Simulation summary

hexagonal GaCuIr (P-6m2) was studied in r2SCAN meta-GGA, where its ρλ along the worst axis equals 12.0 ×10⁻¹⁶ Ω m².

Within r2SCAN meta-GGA, monoclinic FeY<sub>2</sub> (C2/m) is found to have a ρλ along the worst axis of 52.0 ×10⁻¹⁶ Ω m².